Calculated properties

Compound; Space group; Case; Theory; Remark; Result; measured
MnCd₃Te₄; Pmm2, No. 25; +4.5% biaxial strain in (001), no Poisson relaxation; PBEsol; -; "hole mass (harmonic mean over directions) 0.227 m_e; largest spin moment on one atom 4.243 μB; energy relative to the unstrained cell 33.44 meV/atom; mean in-plane stress, positive in tension 3.295 GPa"; -
thortveitite-type indium germanate; C2/m, No. 12; -; TPSS; doubtful; hole mass (harmonic mean over directions) 1.265 m_e; -
PbCsBr₂I; Amm2, No. 38; -; PBEsol; -; hole mass (harmonic mean over directions) 0.173 m_e; -
Ti2N2O; Cmc21; -1.5% biaxial strain in the (010) plane; PBEsol; doubtful; hole mass (harmonic mean over directions) 2.066 m_e; -
AuLi3Se2; Cmme; -; PBE; doubtful; hole mass (harmonic mean over directions) 1.990 m_e; -
BaSrHfSnO6; Pmmm; -; PBEsol; doubtful; hole mass (harmonic mean over directions) 1.136 m_e; -
AlGa₂ScN₄; P3m1, No. 156; -; LDA; -; hole mass (harmonic mean over directions) 0.577 m_e; -
Pb2SnZrO6; P4/mmm; -; r²SCAN; doubtful; hole mass (harmonic mean over directions) 1.638 m_e; -
Al₄GaInN₆; P3m1, No. 156; +0.75% (0001) biaxial strain; PBE; -; hole mass (harmonic mean over directions) 0.780 m_e; -
H4ScNF4; I4/mcm; -; GLLB-SC; doubtful; hole mass (harmonic mean over directions) 2.001 m_e; -
GeSi₂N₄; P2₁/m, No. 11; -0.5% (010) biaxial strain; GFN1-xTB (tight binding); -; "hole mass (harmonic mean over directions) 2.047 m_e; energy relative to the unstrained cell 0.655 meV/atom; mean in-plane stress, positive in tension -1.786 GPa"; -
Ge₂As₂Te₅; P-3m1, No. 164; -0.8% (0001) biaxial strain; rev-vdW-DF2; doubtful: the gap is so narrow that the bands may be inverted; hole mass (harmonic mean over directions) 0.116 m_e; -
Re₂AuNaO₈; I-4, No. 82; -; PBE+U; doubtful; hole mass (harmonic mean over directions) 3.191 m_e; -
CaMgO₂; R-3m, No. 166; -2% (11-20) biaxial strain; PBEsol; -; "hole mass (harmonic mean over directions) 0.861 m_e; energy relative to the unstrained cell 8.659 meV/atom; mean in-plane stress, positive in tension -5.972 GPa"; -
titania(B); C2/m, No. 12; +1.5% (001) biaxial strain; GFN1-xTB (tight binding); doubtful; hole mass (harmonic mean over directions) 3.705 m_e; unstrained TiO2 (anatase, I41/amd): hole mass = 0.8 m_e (298 K)
Mo₂SSe₃; Pmn2₁, No. 31; -0.8% (001) biaxial strain; optB88-vdW; -; hole mass (harmonic mean over directions) 0.931 m_e; -
Al₃As₂Sb; Cm, No. 8; -; PBE; -; hole mass (harmonic mean over directions) 0.208 m_e; -
TaScSn₂O₆; Fm-3m, No. 225; at 10 GPa; LAK; -; hole mass (harmonic mean over directions) 0.425 m_e; -
Ge₅SiN₈; Pm, No. 6; -; PBEsol; doubtful; hole mass (harmonic mean over directions) 7.010 m_e; -
MoWO₆; P4/n, No. 85; -; PBEsol; doubtful; hole mass (harmonic mean over directions) 1.802 m_e; -
BaMgF2Cl2; R-3m; -; PBE; doubtful; hole mass (harmonic mean over directions) 7.779 m_e; -
Al₃YLa₂O₉; P-3m1, No. 164; -0.8% strain applied along the [11-20] axis; r2SCAN+D3(BJ)-ATM; doubtful; hole mass (harmonic mean over directions) 0.875 m_e; -
HfZrPb₂O₆; R3m, No. 160; +0.8% strain applied along the [0001] axis; GLLB-SC; -; hole mass (harmonic mean over directions) 0.997 m_e; -
GaInN₂; Cm, No. 8; -; PBE; -; hole mass (harmonic mean over directions) 0.138 m_e; -
HgPSe2S; -; sheet; PW91; -; hole mass (harmonic mean over directions) 0.424 m_e; -
Hf2SnO6; P-3m1; -; PW91; -; hole mass (harmonic mean over directions) 0.996 m_e; -
Be2ZnCdO4; Pm; -1.5% uniaxial strain along [100], other dimensions held; PBEsol; doubtful; hole mass (harmonic mean over directions) 1.035 m_e; -
Al₃InO₆; Cm, No. 8; -; PBE; -; hole mass (harmonic mean over directions) 5.615 m_e; -
zirconium orthosilicate; C222₁, No. 20; -; PBE; doubtful; hole mass (harmonic mean over directions) 3.284 m_e; -
YSc2In2N5; Imm2; +1% uniaxial strain along [100]; PBE; doubtful; hole mass (harmonic mean over directions) 0.572 m_e; -
GaAl₂In₃P₃As₃; Cm, No. 8; -2% strain applied along the [001] axis; PBEsol; -; "hole mass (harmonic mean over directions) 0.193 m_e; energy relative to the unstrained cell 2.929 meV/atom; uniaxial stress, positive in tension -1.905 GPa"; -
FeBiLaScO₆; R3, No. 146; +1.6% (0001) biaxial strain; PBEsol; doubtful; hole mass (harmonic mean over directions) 5.896 m_e; -